Computed values

Calculations on Sc₃Se₅ in C2/m with r2SCAN+rVV10 yield a density of 4.63 g/cm³, an energy above competing phases of 67 meV/atom and a cohesive energy of 5.05 eV/atom. With r²SCAN, we obtain for Bi₃ScO₆ in R3̄ a volume of 16.1 Å³ per atom. With r2SCAN with spin-orbit coupling, self-consistent, we obtain for Mn₂Te₃ in P3̄1c a self-consistent anisotropy constant K in r2SCAN of 3.29 MJ/m³ and a self-consistent anisotropy energy per magnetic atom in r2SCAN of 1.371 meV. With HSE06, we obtain for K₂Ba₃Nb₂Re₂O₁₃ in Cmcm a calculated least direct gap of 1.07 eV. Calculations on BeThN₂ in I4̄2d with r²SCAN yield a bulk modulus of 156 GPa. Calculations on Mg₂VO₃ in Cm with r2SCAN+U yield a gain of a spin spiral over the lowest collinear order of 8.2 meV per magnetic atom and an angle from collinear of the spiral's nearest spins that turn of 79 °. Calculations on Nb₅Se₄ in I4/m with r²SCAN yield a bulk modulus of 122 GPa. With r²SCAN, we obtain for Mg2Nb3W5 in Cmme a formation energy of 0.00 eV per atom. Calculations on NiCr₃O₆ in P1̄ with r2SCAN+U yield a formation energy of -2.03 eV per atom. Calculations on CuFeSc₂O₅ in P6̄m2 with r2SCAN+U+rVV10 yield a magnetisation with spins free to turn of 0.00 T and a net moment per magnetic atom with spins free to turn of 0.00 μB. With r²SCAN, we obtain for CoPd in Cmcm a formation energy of 0.03 eV per atom. Calculations on AuScTe₃ in P1 with r2SCAN+rVV10 yield a volume of 28.3 Å³ per atom.